First-principles data

| formula | space group | case | functional | remark | result |
|---|---|---|---|---|---|
| ordered MoSe1.75S0.25 | - | 2D sheet, -1% in-plane biaxial strain | MS2 | doubtful | ionization energy 5.38 eV |
| ordered Mg0.5Zn0.5TiO3 | R3, No. 146 | biaxially strained by +1% in the (0001) plane, cell otherwise fixed | DFT-PBE | doubtful | hole mass (harmonic mean over directions) 2.009 m_e |